Simulation summary

We ran optB88-vdW//rev-vdW-DF2 on layer of Ni adatoms on the Al-terminated (100) surface of NiAl (periodic surface cell of 1.0 square nanometres) (remark: not checked against measurements; the program warned about an electronic state) and found that its ΔE<sub>f</sub> per adsorbate at 4.0 nm^-2 vs. Ni(s), mean is -0.43 eV, its ΔE<sub>f</sub> per adsorbate at 6.0 nm^-2 vs. Ni(s), mean is -0.40 eV, its ΔE<sub>f</sub> per adsorbate at 8.0 nm^-2 vs. Ni(s), mean is -0.35 eV and its ΔE<sub>f</sub> per adsorbate at 20.1 nm^-2 vs. Ni(s), mean is -0.06 eV.

When B adlayer on the Rh(100) surface (periodic surface cell of 1.16 square nanometres) is calculated with r2SCAN+rVV10//rev-vdW-DF2 (remark: the surface itself rearranges; may be far too high, as forms that rebuild the surface were set aside; the thin slab's top layer has slid), the average formation energy per adsorbed species at 16.3 per square nanometre, relative to BH<sub>3</sub> and H<sub>2</sub> in the gas phase is -2.07 eV, the average formation energy per adsorbed species at 19.8 per square nanometre, relative to BH<sub>3</sub> and H<sub>2</sub> in the gas phase is -1.99 eV and the average formation energy per adsorbed species at 20.7 per square nanometre, relative to BH<sub>3</sub> and H<sub>2</sub> in the gas phase is -1.94 eV.

We ran optB88-vdW//rev-vdW-DF2 on Si adlayer on θ-CuAl<sub>2</sub>(101) (Al/Cu termination) (periodic surface cell of 1.41 square nanometres) (remark: not checked against measurements; the surface itself rearranges) and found that its average formation energy per adsorbed species at 12.8 per square nanometre, relative to SiH<sub>4</sub> and H<sub>2</sub> in the gas phase is 0.06 eV and its average formation energy per adsorbed species at 14.9 per square nanometre, relative to SiH<sub>4</sub> and H<sub>2</sub> in the gas phase is 0.07 eV.

When η2-CuAl(001) (Al/Cu-terminated, axes b < c < a) with an adlayer of C atoms (periodic surface cell of 1.23 square nanometres) is calculated with RPBE//rev-vdW-DF2 (remark: not checked against measurements), the average formation energy per adsorbed species at 0.8 per square nanometre, relative to CH<sub>4</sub> and H<sub>2</sub> in the gas phase is 2.64 eV.